Q: What does HSE06 ΔSCF give for an O atom (bonded to 2 Hf at 1.97 to 2.64 Å and 1 Zr at 2.03 Å; 2.7 Å from the defect's centre; 3.1 Å into the orthorhombic Hf0.5Zr0.5O2 from the interface) at an O vacancy (charge 0; 5.7 Å into the orthorhombic Hf0.5Zr0.5O2 from the interface) in a stack of layer of (100)-oriented o-Hf0.5Zr0.5O2 with an amorphous SiO2 underlayer (remark: atoms' shifts narrowly missed their lab check; one small model of the interface; the alloy is an ordered stand-in)?
A: The core-level O 1s binding-energy shift (relative to the mean line inside the orthorhombic Hf0.5Zr0.5O2 without the defect) is -0.73 eV.

Q: What does ωB97X-D3(BJ) give for gaseous SiHFI2⁻ (doublet, anion of: fluorodiiodosilane)?
A: The Hirshfeld charge on the Si atom is 0.12 e, the Hirshfeld charge on the H atom is -0.11 e, the Hirshfeld charge on the F atom is -0.25 e, the Hirshfeld charge on each I atom is -0.39 e, the Hirshfeld spin population on the Si atom is 0.48 and the Hirshfeld spin population on the H atom is 0.04.